First-principles data

O-deficient, Mg-doped monoclinic HfO2 (P21/c), 3.12% of cation sites holding Mg and 1.56% of O sites empty for charge neutrality, polar-phase (001) in-plane lattice, ε∥ = -2%, this phase in its lowest-energy epitaxial orientation, single quasirandom Hf31MgO63 supercell | r2SCAN+rVV10 | average Born effective charge of Mg 2.26 e | average Born effective charge of Hf 5.11 e | average Born effective charge of O -2.55 e
ZrO2 in the tetragonal P42/nmc structure with Mg replacing 3.12% of the cations, charge-balanced by vacancies on 1.56% of the O sites, polar-phase (111) in-plane lattice, ε∥ = 0%, this phase in its lowest-energy epitaxial orientation, single quasirandom Zr31MgO63 supercell | r2SCAN+rVV10 | average Born effective charge of Mg 2.31 e | average Born effective charge of Zr 5.41 e | average Born effective charge of O -2.70 e
polar orthorhombic Hf0.5Zr0.5O2 (space group 29) with cation-site Mg at 3.12% and compensating O vacancies on 1.56% of the O sublattice, (111) film, -1% biaxial strain, one Zr16Hf15MgO63 SQS | r2SCAN+rVV10 | average Born effective charge of Mg 2.25 e | average Born effective charge of Hf 5.21 e | average Born effective charge of Zr 5.30 e | average Born effective charge of O -2.62 e